DFT (r2SCAN) run on zinc-blende GeSi in F-43m, Ag substitutional on Ge (AgGe), ordered model, charge -1 (remark: rough, as its electronic state depends on the k-points; sensitive to a small gap between the defect's levels) finished: stretching force constant between Ag and Si (the 3 nearest Si) = 6.0 eV/Å², stretching force constant between Ag and Si (the 4th nearest Si) = 5.3 eV/Å²